Calculated properties

Calculations on cubic Ca2AgIn (Fm-3m) with MACE-MPA-0 (machine-learned potential) yield a formation energy of -0.38 eV/atom.